Within DD-RSH-CAM, substitutional vanadium on the Al site in Al8SbAs7 [F-43m] (an ordered alloy, on the 16e site with 3 As + 1 Sb neighbours at a mean 2.49 Å) is found to have a minimum V–As interatomic distance in charge state 0 of 2.49 angstrom, an off-center distance of the V dopant, charge state 0 of 0.07 angstrom, a minimum V–As interatomic distance in charge state -1 of 2.55 angstrom and an off-center distance of the V dopant, charge state -1 of 0.23 angstrom.